Computed values

crystal	symmetry	case	theory	result
monoclinic ZnHgCd2Te4	No. 8	strained +4.5% in shear between [001] and [010]	PET-MAD-S 1.6 (machine-learned potential)	ΔE vs. the undeformed cell 3.347 meV/atom; σ_shear 0.746 GPa
triclinic Ga2TeSe2	No. 1	ε_biax = +1.2% in the (001) plane	SevenNet-l3i5+D3(BJ) (machine-learned potential)	ΔE vs. the undeformed cell 1.786 meV/atom; direction-averaged in-plane stress σip (positive for tension) 0.865 GPa
trigonal HgZnSSe	No. 156	ε_biax = -1.5% in the (10-10) plane	MACE-MPA-0+D3(BJ) (machine-learned potential)	ΔE vs. the undeformed cell 3.204 meV/atom; direction-averaged in-plane stress σip (positive for tension) -1.403 GPa
trigonal Sn7Ge7Si2	No. 156	(10-10)-plane biaxial strain: -3%, cell clamped out of plane	GGA-PBEsol	ΔE vs. the undeformed cell 23.70 meV/atom; direction-averaged in-plane stress σip (positive for tension) -4.745 GPa
orthorhombic Cu5W	No. 38	(100)-plane biaxial strain: -4.5%, cell clamped out of plane	PET-OMat-S (machine-learned potential)	ΔE vs. the undeformed cell 75.00 meV/atom; direction-averaged in-plane stress σip (positive for tension) -24.21 GPa
Pd6AuCu	P4/mmm	-1.2% uniaxial strain along [001]	r²SCAN	ΔE vs. the undeformed cell 0.638 meV/atom; uniaxial stress σ (positive in tension) -0.986 GPa
trigonal PbBeNa2P2	No. 156	(0001)-plane biaxial strain: -3%, cell clamped out of plane	DFT-LDA	ΔE vs. the undeformed cell 18.64 meV/atom; direction-averaged in-plane stress σip (positive for tension) -5.007 GPa
orthorhombic MoW5Nb	No. 42	ε_biax = +1% in the (010) plane	PET-OMat-S (machine-learned potential)	ΔE vs. the undeformed cell 4.362 meV/atom; direction-averaged in-plane stress σip (positive for tension) 4.210 GPa